First-principles data

formula	system	theory	remark	result
the reaction Ir(acac)2* → Ir(CH3C(O)CC(CH3)O)(acac)* + H* on Ir(111)	acac: acetylacetonate	harmonic transition-state theory on rev-vdW-DF2	this method missed its lab check on barriers	log10 of the forward rate constant in s⁻¹ (200 °C) 8.1; log10 of the forward rate constant in s⁻¹ (300 °C) 8.8; log10 of the forward rate constant in s⁻¹ (400 °C) 9.3; log10 of the backward rate constant in s⁻¹ (300 °C, per site at unit coverages) 1.0
cyclo[CH(SiCl3)CHCHCHCH]* ⟶ (Cp)* + SiCl3* on CoSi2(110) with mixed Co/Si termination	-	harmonic transition-state theory on r2SCAN+rVV10//rev-vdW-DF2	the same calculation in rev-vdW-DF2 missed its lab check on barriers	log10 of the forward rate constant in s⁻¹ (200 °C) -6.3; log10 of the forward rate constant in s⁻¹ (300 °C) -2.6; log10 of the forward rate constant in s⁻¹ (400 °C) 0.0; log10 of the backward rate constant in s⁻¹ (300 °C, per site at unit coverages) -7.3; log10 of the reaction probability per collision from the gas (300 °C) -6.7
dissociation of adsorbed CH2 into adsorbed CH and H on the Ni/Si-terminated NiSi(111) surface	-	harmonic transition-state theory on rev-vdW-DF2	this method missed its lab check on barriers	log10 of the forward rate constant in s⁻¹ (200 °C) 1.1; log10 of the forward rate constant in s⁻¹ (300 °C) 3.2; log10 of the forward rate constant in s⁻¹ (400 °C) 4.7; log10 of the backward rate constant in s⁻¹ (300 °C, per site at unit coverages) 2.4
*SiF4 → *SiF3 + *F over Mo(321)	-	harmonic transition-state theory on rev-vdW-DF2	this method missed its lab check on barriers; the saddle is mainly another motion than the bond's breaking	log10 of the forward rate constant in s⁻¹ (200 °C) 10.8; log10 of the forward rate constant in s⁻¹ (300 °C) 11.0; log10 of the forward rate constant in s⁻¹ (400 °C) 11.1; log10 of the backward rate constant in s⁻¹ (300 °C, per site at unit coverages) -4.1; log10 of the reaction probability per collision from the gas (300 °C) -1.7
the reaction Al(N(CH3)2)(Cp)* → Al(N(CH3)2)* + (Cp)* on Al/Ni-terminated NiAl(110)	-	harmonic transition-state theory on optB88-vdW//rev-vdW-DF2	the same calculation in rev-vdW-DF2 missed its lab check on barriers; no saddle was found on the path	log10 of the forward rate constant in s⁻¹ (200 °C) 3.5; log10 of the forward rate constant in s⁻¹ (300 °C) 5.5; log10 of the forward rate constant in s⁻¹ (400 °C) 6.9; log10 of the backward rate constant in s⁻¹ (300 °C, per site at unit coverages) 11.4
the reaction cyclo[CH(SiH)CHCHCHCH]* → (Cp)* + SiH* on Ni-terminated δ-Ni2Si(100) (axes b < a < c)	-	harmonic transition-state theory on rev-vdW-DF2	this method missed its lab check on barriers	log10 of the forward rate constant in s⁻¹ (200 °C) 7.1; log10 of the forward rate constant in s⁻¹ (300 °C) 8.3; log10 of the forward rate constant in s⁻¹ (400 °C) 9.2; log10 of the backward rate constant in s⁻¹ (300 °C, per site at unit coverages) 8.3
the reaction CH3C(CH)O* → CH3C(C)O* + H* on Cu(111)	-	harmonic transition-state theory on r2SCAN+rVV10//rev-vdW-DF2	the same calculation in rev-vdW-DF2 missed its lab check on barriers	log10 of the forward rate constant in s⁻¹ (200 °C) -1.0; log10 of the forward rate constant in s⁻¹ (300 °C) 1.5; log10 of the forward rate constant in s⁻¹ (400 °C) 3.3; log10 of the backward rate constant in s⁻¹ (300 °C, per site at unit coverages) 7.4
the reaction Ir(C2H4)* → Ir* + C2H4* on Si-terminated IrSi(011) (axes b < a < c)	-	harmonic transition-state theory on optB88-vdW//rev-vdW-DF2	the same calculation in rev-vdW-DF2 missed its lab check on barriers	log10 of the forward rate constant in s⁻¹ (200 °C) -0.3; log10 of the forward rate constant in s⁻¹ (300 °C) 2.1; log10 of the forward rate constant in s⁻¹ (400 °C) 3.7; log10 of the backward rate constant in s⁻¹ (300 °C, per site at unit coverages) 8.3
H atom transfer from adsorbed SiH2Br2 to the Si-terminated (112) surface of tetragonal MoSi2, leaving SiHBr2*	-	harmonic transition-state theory on RPBE//rev-vdW-DF2	the reactant is unbound in this method, so this means little	log10 of the forward rate constant in s⁻¹ (200 °C) 8.2; log10 of the forward rate constant in s⁻¹ (300 °C) 8.8; log10 of the forward rate constant in s⁻¹ (400 °C) 9.3
reaction dmbd* + O* → CH3C(CH2)C(CH2)CH2* + OH* on Ru(10-15)	dmbd: 2,3-dimethylbutadiene	harmonic transition-state theory on RPBE//rev-vdW-DF2	-	log10 of the forward rate constant in s⁻¹ (200 °C, per site at unit coverages) -8.7; log10 of the forward rate constant in s⁻¹ (300 °C, per site at unit coverages) -5.0; log10 of the forward rate constant in s⁻¹ (400 °C, per site at unit coverages) -2.4; log10 of the backward rate constant in s⁻¹ (300 °C, per site at unit coverages) -2.0
elementary step Mo((CH3)3CNH)(NH3)* → Mo(NH3)* + (CH3)3CNH* over β-Mo2N(001) with mixed Mo/N termination	-	harmonic transition-state theory on r2SCAN+rVV10//rev-vdW-DF2	the same calculation in rev-vdW-DF2 missed its lab check on barriers	log10 of the forward rate constant in s⁻¹ (200 °C) 6.3; log10 of the forward rate constant in s⁻¹ (300 °C) 7.6; log10 of the forward rate constant in s⁻¹ (400 °C) 8.5; log10 of the backward rate constant in s⁻¹ (300 °C, per site at unit coverages) 9.3
the reaction CHC* → CH* + C* on Al/Co-terminated CoAl(110)	-	harmonic transition-state theory on optB88-vdW//rev-vdW-DF2	the same calculation in rev-vdW-DF2 missed its lab check on barriers	log10 of the forward rate constant in s⁻¹ (200 °C) -3.4; log10 of the forward rate constant in s⁻¹ (300 °C) -0.5; log10 of the forward rate constant in s⁻¹ (400 °C) 1.4; log10 of the backward rate constant in s⁻¹ (300 °C, per site at unit coverages) 0.6
surface reaction N2H4* + I* ⟶ NH2NH* + HI* on the N/Ti-terminated TiN(100) slab	-	harmonic transition-state theory on rev-vdW-DF2	this method missed its lab check on barriers; a lower minimum lies just before the saddle	log10 of the forward rate constant in s⁻¹ (200 °C, per site at unit coverages) -1.5; log10 of the forward rate constant in s⁻¹ (300 °C, per site at unit coverages) 1.2; log10 of the forward rate constant in s⁻¹ (400 °C, per site at unit coverages) 3.1
the reaction SiBr2* → SiBr* + Br* on Si-terminated tetragonal WSi2(112)	-	harmonic transition-state theory on r2SCAN+rVV10//rev-vdW-DF2	the same calculation in rev-vdW-DF2 missed its lab check on barriers	log10 of the forward rate constant in s⁻¹ (200 °C) 10.0; log10 of the forward rate constant in s⁻¹ (300 °C) 10.4; log10 of the forward rate constant in s⁻¹ (400 °C) 10.7; log10 of the backward rate constant in s⁻¹ (300 °C, per site at unit coverages) 7.3; log10 of the reaction probability per collision from the gas (300 °C) 0.0
hydrogen loss from adsorbed SiHBr (SiHBr* → SiBr* + H*) on the Si/Ti-terminated C54-TiSi2(131) slab with bulk axes a < b < c	-	harmonic transition-state theory on RPBE//rev-vdW-DF2	further bonds break past the saddle	log10 of the forward rate constant in s⁻¹ (200 °C) 5.0; log10 of the forward rate constant in s⁻¹ (300 °C) 6.6; log10 of the forward rate constant in s⁻¹ (400 °C) 7.7
reaction Ni(EtCp)2* → Ni(cyclo[C(CHCH3)CHCHCHCH])(EtCp)* + H* on Ni(111)	-	harmonic transition-state theory on optB88-vdW//rev-vdW-DF2	the same calculation in rev-vdW-DF2 missed its lab check on barriers	log10 of the forward rate constant in s⁻¹ (200 °C) 8.2; log10 of the forward rate constant in s⁻¹ (300 °C) 9.1; log10 of the forward rate constant in s⁻¹ (400 °C) 9.7; log10 of the backward rate constant in s⁻¹ (300 °C, per site at unit coverages) -4.4; log10 of the reaction probability per collision from the gas (300 °C) 0.0